First-principles data

According to r2SCAN+rVV10, an MFM capacitor at V = 0 (film: Pca21 Hf0.5Zr0.5O2 (001), both electrodes: W (110)) (8-cation-layer ordered-alloy film, bcc-W electrodes strained to the film lattice, monodomain, sharp interfaces, P relative to cubic fluorite, topmost cation layer fully substituted with Al, 1/2 O vacancies at the top interface per cation in that layer, P pointing toward the top electrode) (remark: not checked against measurements) has an out-of-plane electric field in the film (negative if it opposes the polarization) of -0.8 MV/cm. According to RPBE//rev-vdW-DF2, the reaction WCl5* + B* → WCl4* + BCl* on W(110) (remark: this method puts whole depositions too far uphill) has a reaction energy (each species adsorbed separately) of -0.45 eV. At the ωB97M-V//ωB97X-D3(BJ) level, the gas-phase dissociation AlCl(OH2)⁺ → Al(OH2) + Cl⁺ (remark: not checked against measurements; a structure keeps a stray imaginary mode) shows a dissociation energy at 0 K of 10.58 eV. At the r2SCAN level, diffusion of the Sc vacancy along the Σ5 (310)[001] symmetric tilt grain boundary in L12 Al3Sc (remark: not checked against measurements) shows a segregation energy from the same defect in bulk Al3Sc (negative if bound) of -0.40 eV. At the r2SCAN level, an O atom (bonded to 2 Ga and 1 Zn; 2.58 Å from the defect) at an O vacancy holding two H (charge 0; as two H on metals; the missing O was bonded to 2 In, 1 Ga and 1 Zn; nearest metals In at 1.6 Å, Ga at 1.8 Å, Zn at 2.7 Å, In at 3.3 Å and Ga at 3.8 Å) in amorphous indium gallium zinc oxide with an atomic ratio of In:Ga:Zn = 1:3:2 (remark: such values missed their lab check; a learned potential made the glass; the structure isn't a minimum in HSE06; includes a lasting rearrangement of the glass) shows a quadrupole coupling C_Q of ¹⁷O of 4.88 MHz and a field-gradient asymmetry η of 0.40. According to r2SCAN, a Zn atom (bonded to 4 O; to 5 O without the defect; 2.06 Å from the defect) at an O vacancy (charge 0; the missing O was bonded to 4 Zn; nearest metals Zn at 1.7 Å, Zn at 1.9 Å, Zn at 2.1 Å, Zn at 2.8 Å and Zn at 2.9 Å) in amorphous In-Zn oxide (In:Zn = 1:5) (remark: not checked against measurements; a learned potential made the glass; it may ionize in a larger cell; with the core hole its sign may differ) has an initial-state Zn 1s binding-energy shift (relative to its element's mean in the defect-free film) of 0.44 eV and an initial-state Zn 1s binding-energy shift (relative to the same atom without the defect) of 0.64 eV. At the r2SCAN+rVV10 level, the reaction Si-O + H2O → Si-OH + H-O of one molecule with one Si-O bond in Zn2SiO4 in non-crystalline form (at a representative 1.62 Å Si–O bond, with the attacked Si coordinated by 4 O, and the leaving O by 1 Si and 2 Zn at 120° and 141° to that bond) (remark: this method missed its lab check on reaction energies; a learned potential made the glass; other bonds change too; the search is unsure in glasses with a metal; the attacked bond doesn't fully break) shows a reaction energy (from the free gas and the empty glass, negative if favourable) of 0.28 eV. At the PBEsol + dilute-defect thermodynamics level, a Hf vacancy defect in hafnium monosilicide (space group Pnma) (remark: the same calculation in r2SCAN missed its lab check on diffusion in compounds) shows an effective (Arrhenius) formation energy at 300 °C (stoichiometric crystal) of 2.34 eV, an effective (Arrhenius) formation energy at 300 °C (0.2 at.% excess Hf) of 4.69 eV and an effective (Arrhenius) formation energy at 300 °C (0.2 at.% excess Si) of 0.84 eV. According to LDA on r2SCAN+rVV10 geometries, an MFM capacitor at V = 0 (film: Pca21 ZrO2 (001), both electrodes: Cu (111)) (sharp-interface monodomain model, 8 cation planes, fcc Cu strained to the film's in-plane cell, cubic fluorite reference for P) (remark: the same calculation in HSE06 missed its lab check) has an electron barrier (interface that the polarization points away from) of 1.67 eV, an electron barrier (interface that the polarization points toward) of 1.94 eV, a hole barrier (interface that the polarization points away from) of 2.13 eV and a hole barrier (interface that the polarization points toward) of 1.86 eV. According to r2SCAN, an O atom (bonded to 1 In, 2 Ga and 1 Zn; 2.97 Å from the defect) at an O vacancy (charge +2; the missing O was bonded to 1 In, 1 Ga and 2 Zn; nearest metals Zn at 2.0 Å, Ga at 2.1 Å, Zn at 2.1 Å, In at 2.9 Å and Zn at 3.1 Å) in a-InGaZnO4 at a low density of 4.75 g/cm³ (remark: such values missed their lab check; a learned potential made the glass) has a quadrupole coupling C_Q of ¹⁷O of -3.65 MHz and a field-gradient asymmetry η of 0.62. At the transition-state theory on rev-vdW-DF2//r2SCAN+rVV10 level, bis(ethylcyclopentadienyl)ruthenium adsorbed on a full inhibitor layer of butanethiol (bound by BuSH → C4H9S* + ½ H2; 5.6 per nm²) on bare (100) face of TiN (in-plane cell area 1.78 nm², pressure of the gas 10 Pa) (remark: not checked against measurements; its electronic state is in doubt; the reference layer relaxed to a lower form; with estimated vibrations) shows a log10 of the equilibrium fractional coverage by the intact molecule, ignoring reactions (250 °C) of -11.2. According to a mean-field microkinetic model on optB88-vdW//rev-vdW-DF2 (worse than guessing on published processes), thermal ALD of CuAl2 on Al-terminated θ-CuAl2(001) from Cu(P(CH3)3)Cp, then AlCl3, then H2 (doses: 10 Pa for 2 s then 100 Pa for 10 s then 100 Pa for 10 s, with 5 s purges) (remark: this model missed its lab check; the precursor already loosens a ligand as it lands; the model has no sink for the precursor's carbon, so any that stays limits growth; some by-products' volatility is assumed; saturation is unsure, as dense layers rebuild the surface; no growth of CuAl2, with solid C favoured; that may be false, as this functional puts deposition too far uphill; not yet steady) has a net Al growth per cycle (100 °C) of 0.00 atoms/nm² and a net Cu growth per cycle (100 °C) of 0.13 atoms/nm². According to rev-vdW-DF2, an adlayer of CH3O on Si-terminated tetragonal WSi2(112) (1.24 nm² cell) (remark: the surface itself rearranges) has a work function (5.6 per nm²) of 3.88 eV, a mean Bader charge per adsorbate (5.6 per nm²) of -0.81 e, a work function (6.4 per nm²) of 3.69 eV, a mean Bader charge per adsorbate (6.4 per nm²) of -0.82 e, a work function (7.2 per nm²) of 3.50 eV and a mean Bader charge per adsorbate (7.2 per nm²) of -0.82 e. At the LAK + Boltzmann transport with a constant relaxation time level, ScPt2Sn (space group Fm-3m) (r2SCAN structure) (remark: the same calculation in r2SCAN missed its lab check on Hall coefficients for a constant mean free path; the lattice has imaginary phonons at 295 K in one or more functionals) shows an ordinary weak-field Hall coefficient at 295 K (negative if electron-like) of 0.752 ×10⁻¹⁰ m³/C. According to r2SCAN with spin–orbit coupling, hexagonal close-packed strontium (r²SCAN geometry) has a ballistic conductance per area (across the (0001) plane) of 0.312 ×10¹⁵ S/m², a ballistic conductance per area (across the (10-10) plane) of 0.216 ×10¹⁵ S/m², a ballistic conductance per area (across the (11-20) plane) of 0.222 ×10¹⁵ S/m² and a ballistic conductance per area (across the (10-11) plane) of 0.260 ×10¹⁵ S/m². According to rev-vdW-DF2, CH3C(CH3)NCH(ads) on CoSi2(111) with Si termination has a net Bader charge on the adsorbate of -1.01 e, a work function change on adsorption (one adsorbate per 1.12 nm²) of -1.31 eV and a highest harmonic wavenumber of the adsorbate of 3043 cm-1. At the LC-ωPBE-D3(BJ)/SMD//B3LYP-D4 with no outer waters level, [Pt(H2O)4]²⁺(aq) + C6H5N3(aq) ⇌ [Pt(C6H5N3)(H2O)3]²⁺(aq) + H2O (ligand, in any protonation state: benzotriazole) (remark: the same calculation in ωB97M-V/SMD missed its lab check; the method's mean absolute error on like measurements is 8.8 log units) shows a log10 of the binding constant at 25 °C of 12.6. At the rev-vdW-DF2//r2SCAN+rVV10 level, SiMe3Cl adsorbed on amorphous Al2O3 with 7.2 F per nm² (undissociated, 0.90 molecules/nm²) (remark: not checked against measurements; one small patch, and a learned potential made the glass; the surface is metastable, as it has a lower form) shows an adsorption energy (negative if bound) of -0.91 eV. According to LAK + defect scattering theory, off-center O on Si's site in NbSi2 (space group P6222) (remark: not checked against measurements) has a residual resistivity in the dilute limit (averaged over directions) of 74.0 μΩ cm per at.%. At the transition-state theory on optB88-vdW//r2SCAN+rVV10 level, the reaction MoCl5 → MoCl4* + Cl* on non-crystalline HfO2 with 6.7 surface OH groups per square nanometer (in-plane cell area 1.19 nm², pressure of the gas 10 Pa) (remark: r2SCAN+rVV10 missed its lab check on sticking probabilities; includes a rearrangement of the surface; one patch of a glass that a learned potential made; other bonds change too) shows a Arrhenius activation energy of the reaction from the adsorbed state (250 °C) of 0.34 eV and a log10 of the rate constant of the reaction from the adsorbed state in s⁻¹ (250 °C) of 8.7. At the DLPNO-CCSD(T)/CBS//B3LYP-D4 plus ωB97M-V/SMD solvation level, the cleavage of the Ge–Si bond by aqueous F⁻ in the GeH2(OH)-SiH3 cluster model of SiGe (3 extra explicit H2O, [etchant] = 1 M, associative pathway) (remark: this method missed its lab check; the change with temperature is unreliable; ωB97M-V's barriers for Ge and SiGe are far above those from measured etch rates) shows a log10 of the Eyring rate per bond in s⁻¹ (80 °C, 1 mol/L of etchant) of -12.1. At the HSE06 level, wurtzite ZnO alloyed with Na and Al at 8.33% and 8.33% of the cation sites, respectively (no applied stress, one SQS realization with cell contents Zn40Na4Al4O48) (remark: the same calculation in r2SCAN+rVV10 missed its lab check) shows an optical permittivity perpendicular to c of 3.51 and an optical permittivity along c of 3.56. At the rev-vdW-DF2 level, adsorbed Mo(NH2)Cl2 on β-phase Mo2N(001) with a mixed Mo–N termination (remark: some starts fell apart, so it may be short-lived) shows a shortest bond from adsorbate Mo to surface Mo of 2.33 Å, a shortest bond from adsorbate Cl to surface Mo of 2.45 Å, a shortest bond from adsorbate N to surface Mo of 2.14 Å, a longest Mo-Cl bond length within the adsorbate of 2.79 Å, a Mo-N bond length within the adsorbate of 2.09 Å and a N-H bond length within the adsorbate of 1.03 Å. According to rev-vdW-DF2, CH2CHN(CH2)CH2(ads) on NiSi2(111) with Si termination (remark: this method missed its lab check) has a formation energy (against CH4(g), NH3(g) and H2(g)) of 3.54 eV.